Simulation summary

| crystal | symmetry | case | functional | remark | energy measured from that of the R3m ordering with an unlike-pair fraction of 33% [meV atom⁻¹] |
|---|---|---|---|---|---|
| BiKSSe | R3m, No. 160 | ordered R3m structure with 50% unlike-atom pairs | r²SCAN-L | doubtful: it includes the strain energy of another functional's geometry | 0.655 |